r2SCAN+rVV10 run on substrate-free film comprising 5 (111) cation planes of the cubic ZrO2 crystal (P-43m), at +1.5% biaxial strain, bare, held to its symmetry (remark: this method missed its lab check; keeps its phase only while its symmetry is held) finished: interlayer relaxation between cation layers 1 and 2 relative to the bulk (numbered from the surface with the higher vacuum level) = -1.5 %, interlayer relaxation between cation layers 2 and 3 relative to the bulk (numbered from the surface with the higher vacuum level) = 0.2 %, interlayer relaxation between cation layers 3 and 4 relative to the bulk (numbered from the surface with the higher vacuum level) = 0.1 %, interlayer relaxation between cation layers 4 and 5 relative to the bulk (numbered from the surface with the higher vacuum level) = -1.5 %
r2SCAN+rVV10 run on isolated slab with 6 metal-atom layers built from bulk ferroelectric Pca21 Hf0.5Zr0.5O2 in the (010) orientation, (1×2) surface cell, no adsorbates, polar axis along [001], Hf and Zr on alternating planes (remark: this method missed its lab check; it may have no barrier to the lower form; only metastable) finished: (d_1,2 − d_bulk)/d_bulk for cation planes numbered from the surface (mean over both sides of the slab) = -3.4 %, (d_2,3 − d_bulk)/d_bulk for cation planes numbered from the surface (mean over both sides of the slab) = 0.3 %, (d_3,4 − d_bulk)/d_bulk for cation planes numbered from the surface (mean over both sides of the slab) = -0.7 %
r2SCAN+rVV10 run on substrate-free HfO2 film 8 cation layers thick, cut parallel to the (001) plane of the non-polar Pbcn crystal, hkl relative to a 4.9 Å × 5.7 Å × 5.2 Å cell, unpassivated (remark: this method missed its lab check) finished: (d_1,2 − d_bulk)/d_bulk for cation planes numbered from the surface (mean over both sides of the slab) = -1.5 %, (d_2,3 − d_bulk)/d_bulk for cation planes numbered from the surface (mean over both sides of the slab) = 1.0 %, (d_3,4 − d_bulk)/d_bulk for cation planes numbered from the surface (mean over both sides of the slab) = -0.4 %, (d_4,5 − d_bulk)/d_bulk for cation planes numbered from the surface (mean over both sides of the slab) = 0.4 %